DFT results

diamond cubic Si in Fd-3m, substitutional Mn impurity (Mn(Si)), +1 charge state with 2 unpaired e⁻, excluding scattering by free carriers
functional: r²SCAN + T-matrix and Boltzmann transport
remark: this method missed its lab check on dopants that give free carriers; leaves out scattering by the defect's spin or reorientation
threshold defect concentration (lowering the lattice thermal conductivity at 300 K by 10%): 4.3e+18 cm⁻³
threshold defect concentration (lowering the lattice thermal conductivity at 300 K by 50%): 8e+19 cm⁻³

4H-SiC, N at an interstitial site (N(i)), polytype 4H, defect charge -1, excl. free-carrier scattering, directional avg.
functional: PBEsol (partly with r²SCAN force constants) + T-matrix and Boltzmann transport
remark: the same calculation in r2SCAN missed its lab check on dopants that give free carriers; the defect's scattering is probably a little low; from a small supercell, whose images affect the defect strongly
threshold defect concentration (lowering the lattice thermal conductivity at 300 K by 10%): 2.1e+18 cm⁻³
threshold defect concentration (lowering the lattice thermal conductivity at 300 K by 50%): 4.7e+19 cm⁻³

ZnInGaO4 in R3m, vanadium dopant on a Zn site, ordered approximant, +1 charged defect, 2 unpaired e⁻, excl. free-carrier scattering, directional avg.
functional: r²SCAN + T-matrix and Boltzmann transport
remark: this method missed its lab check on dopants that give free carriers; the defect's scattering is probably a little low; leaves out scattering by the defect's spin or reorientation; the real, disordered material conducts heat much less well
threshold defect concentration (lowering the lattice thermal conductivity at 300 K by 10%): 2.3e+20 cm⁻³

B3 AlAs, B dopant on an As site (B(As)), charge state 0, 2 unpaired spins
functional: PBEsol (partly with r²SCAN force constants) + T-matrix and Boltzmann transport
remark: the same calculation in r2SCAN missed its lab check; leaves out scattering by the defect's spin or reorientation; rough, as its electronic state depends on the k-points; sensitive to a small gap between the defect's levels
threshold defect concentration (lowering the lattice thermal conductivity at 300 K by 10%): 3.6e+18 cm⁻³
threshold defect concentration (lowering the lattice thermal conductivity at 300 K by 50%): 4.6e+19 cm⁻³

rutile SnO2 in P4_2/mnm, Mn dopant on a Sn site (Mn(Sn)), neutral defect with 3 unpaired electrons, directionally averaged
functional: PBEsol (partly with r²SCAN force constants) + T-matrix and Boltzmann transport
remark: the same calculation in r2SCAN missed its lab check; leaves out scattering by the defect's spin or reorientation
threshold defect concentration (lowering the lattice thermal conductivity at 300 K by 10%): 6.8e+19 cm⁻³

c-BN, Cl dopant on a N site (Cl(N)), charge state q = 0
functional: HSE06 (partly with r²SCAN force constants) + T-matrix and Boltzmann transport
remark: the same calculation in r2SCAN missed its lab check; from a small supercell, whose images affect the defect strongly
threshold defect concentration (lowering the lattice thermal conductivity at 300 K by 10%): 3.8e+18 cm⁻³
threshold defect concentration (lowering the lattice thermal conductivity at 300 K by 50%): 6.5e+19 cm⁻³

wurtzite AlN in P63mc, interstitial Pt, neutral, averaged over directions
functional: HSE06 (partly with r²SCAN force constants) + T-matrix and Boltzmann transport
remark: the same calculation in r2SCAN missed its lab check
threshold defect concentration (lowering the lattice thermal conductivity at 300 K by 10%): 1.4e+18 cm⁻³
threshold defect concentration (lowering the lattice thermal conductivity at 300 K by 50%): 2.1e+19 cm⁻³

zinc-blende GaAs in F-43m, interstitial Zn, charge +1, 1 unpaired electron, no free-carrier scattering
functional: HSE06 (partly with r²SCAN force constants) + T-matrix and Boltzmann transport
remark: the same calculation in r2SCAN missed its lab check on dopants that give free carriers; the defect's scattering is probably a little low; leaves out scattering by the defect's spin or reorientation; from a small supercell, whose images affect the defect strongly
threshold defect concentration (lowering the lattice thermal conductivity at 300 K by 10%): 1e+19 cm⁻³
threshold defect concentration (lowering the lattice thermal conductivity at 300 K by 50%): 1.7e+20 cm⁻³

wurtzite InN in P63mc, Hf on In's site, charge +1, no free-carrier scattering, averaged over directions
functional: HSE06 (partly with r²SCAN force constants) + T-matrix and Boltzmann transport
remark: the same calculation in r2SCAN missed its lab check on dopants that give free carriers; the defect's scattering is probably a little low
threshold defect concentration (lowering the lattice thermal conductivity at 300 K by 10%): 3.6e+19 cm⁻³
threshold defect concentration (lowering the lattice thermal conductivity at 300 K by 50%): 4.6e+20 cm⁻³

zinc blende ZnSe, N dopant on a Se site (N(Se)), -1 charge state, excluding phonon scattering by free carriers
functional: PBEsol (partly with r²SCAN force constants) + T-matrix and Boltzmann transport
remark: the same calculation in r2SCAN missed its lab check on dopants that give free carriers; the defect's scattering is probably a little low
threshold defect concentration (lowering the lattice thermal conductivity at 300 K by 10%): 4.4e+19 cm⁻³
threshold defect concentration (lowering the lattice thermal conductivity at 300 K by 50%): 7.4e+20 cm⁻³

zinc blende ZnTe, In dopant on a Zn site (In(Zn)), +1 charge state, excluding phonon scattering by free carriers
functional: HSE06 (partly with r²SCAN force constants) + T-matrix and Boltzmann transport
remark: the same calculation in r2SCAN missed its lab check on dopants that give free carriers; the defect's scattering is probably a little low; the change in the bonds probably reaches beyond the atoms calculated
threshold defect concentration (lowering the lattice thermal conductivity at 300 K by 10%): 8.5e+19 cm⁻³

beta-Ga2O3, N at an interstitial site (N(i)), charge state 0, 1 unpaired electron, isotropic average
functional: PBEsol (partly with r²SCAN force constants) + T-matrix and Boltzmann transport
remark: the same calculation in r2SCAN missed its lab check; leaves out scattering by the defect's spin or reorientation
threshold defect concentration (lowering the lattice thermal conductivity at 300 K by 10%): 8.9e+19 cm⁻³